RPBE ΔSCF on r2SCAN+rVV10 geometries run on half-monolayer (2×1) phase of O in triply coordinated sites on Mo(110), N atom (bonded to 2 H and C, and to Mo of the surface) of intact adsorbed aniline, θ = 0.89 nm⁻² (remark: its lab check passed, but had no case like this) finished: core-level N 1s binding energy (from the Fermi level, calibrated to one measured line) = 400.20 eV
LAK on r2SCAN geometries run on InGaZnO4 quenched into the amorphous state at 3 K ps⁻¹, O atom (bonded to 1 In and 3 Zn; 3.92 Å from the defect) at an O vacancy (charge +2; the missing O was bonded to 3 In and 1 Zn; nearest metals In at 2.2 Å, In at 2.3 Å, In at 2.6 Å, Zn at 2.7 Å and Ga at 3.1 Å) (remark: such values missed their lab check; a learned potential made the glass) finished: quadrupole coupling C_Q of ¹⁷O = -1.85 MHz